Q: What does HSE06 give for the (10-10) surface of La2Sc (R32) (3.6 Å film)?
A: The workfunction is 2.7 eV.

Q: What does PBEsol give for a (100) slab of Ti5In2Sb (I4/mmm) (4.1 Å film)?
A: The workfunction is 4.1 eV.

Task: estimate the HSE06 result for a (10-10) slab of VMoSi (P-62m) (11.5 Å film).
Answer: workfunction 4.6 eV

Q: What does r²SCAN-L give for a (101) slab of SrCa3Zn2 (P4/mmm) (14.3 Å film)?
A: The workfunction is 3.0 eV.

Task: estimate the HSE06 result for a (010) slab of Y7Pd2Se2 (Imm2) (7.6 Å film).
Answer: workfunction 3.6 eV

Task: estimate the HSE06 result for the (110) surface of Sc3RhNi2 (P4/mmm) (6.6 Å film).
Answer: workfunction 3.8 eV

Task: estimate the HSE06 result for the (100) surface of Ca4LaSe5 (I4/mmm) (8.3 Å film).
Answer: workfunction 2.3 eV

Q: What does HSE03 give for a (010) slab of Y2Rh2Zn (Immm) (8.7 Å film)?
A: The workfunction is 3.4 eV.

Q: What does r2SCAN give for a (010) slab of Ca2YAu2AgIn3 (Amm2) (6.8 Å film)?
A: The workfunction is 3.0 eV.

Task: estimate the BEEF-vdW result for a (110) slab of FePdAl2 (P4/mmm) (4.1 Å film).
Answer: workfunction 4.6 eV

Task: estimate the AM05 result for a (110) slab of Y3ScIn4 (P4/mmm) (5.1 Å film).
Answer: workfunction 3.0 eV

Q: What does r2SCAN give for a (001) slab of Ti3Al (trititanium aluminide) (Pmmn) (10.1 Å film)?
A: The workfunction is 3.4 eV.